Computed values

Calculations on m-phase HfO$_2$ (P21/c) containing strontium at 3.12% and tantalum at 6.25% of all cations (zero stress, one Hf$_{29}$Ta$_2$SrO$_{64}$ special quasirandom structure (SQS)) with r2SCAN+rVV10 yield an effective coordination number of tantalum of 6.7, a mean bond length around Ta of 2.046 Å, an effective coordination number of hafnium of 6.7, a mean bond length around Hf of 2.126 Å, an effective coordination number of strontium of 6.8 and a mean bond length around Sr of 2.364 Å.
With r2SCAN+rVV10, we obtain for non-polar orthorhombic (Pbcn) Hf0.5Zr0.5O2 with Al on 6.25% of the cation sites and Ta on 6.25% of the cation sites (clamped to the polar phase's (001) plane at -2% biaxial strain, in its own lowest orientation, one quasi-random Hf14Zr14Al2Ta2O64 cell) an effective coordination number of tantalum of 5.8, a mean bond length around Ta of 1.980 Å, an effective coordination number of oxygen of 2.9 and a mean bond length around O of 2.064 Å.